Crystal	Symmetry	Case	Functional	Valence band maximum below the vacuum level [eV]
silver thioarsenate	Pmn2_1	(100)-oriented surface, 11.6 Å thick	MS0	5.82
YScN2	R-3m	(10-10)-oriented surface, 3.8 Å thick	HSE06	3.95